Calculated properties

PBEsol+SOC gives tetragonal Ti3Cu4 (space group I4/mmm) (-1% uniaxial strain along [001]) a total magnetic moment per atom of 0.05 Bohr magnetons per atom.
HSE predicts that trigonal Ti2Ru (space group P-3m1) has a total magnetic moment per atom of 0.49 Bohr magnetons per atom.
r²SCAN gives LaMn2Al2C (space group P4/mmm) (remark: doubtful: the run may have ended in a false, metastable or unconverged electronic or spin state) a total magnetic moment per atom of 0.44 Bohr magnetons per atom.
DFT-LDA predicts that tetragonal Ti3ReAu2 (space group P4/mmm) has a total magnetic moment per atom of 0.00 Bohr magnetons per atom.
r2SCAN+rVV10 gives RuSF (space group P3m1) a total magnetic moment per atom of 0.28 Bohr magnetons per atom.
r²SCAN predicts that tetragonal HfMnRu2 (space group P4/mmm) (on the lattice of NbMnRu2) has a total magnetic moment per atom of 0.85 Bohr magnetons per atom.
HLE17 gives PtCo2Pd (space group P4mm) a total magnetic moment per atom of 1.03 Bohr magnetons per atom.
optB86b-vdW predicts that tetragonal Ba2CuAuO4 (space group P4/mmm) has a total magnetic moment per atom of 0.00 Bohr magnetons per atom.
GGA-PBEsol gives Ag2RuBr6 (space group Fm-3m) (remark: not the ground state) a total magnetic moment per atom of 0.21 Bohr magnetons per atom.
WC gives cubic W2MnRu (space group Fm-3m) a total magnetic moment per atom of 0.37 Bohr magnetons per atom.
r2SCAN+rVV10 predicts that monoclinic MnIr3 (space group P2/m) has a total magnetic moment per atom of 0.00 Bohr magnetons per atom.
HSE predicts that orthorhombic CoPd5 (space group Cmmm) has a total magnetic moment per atom of 0.69 Bohr magnetons per atom.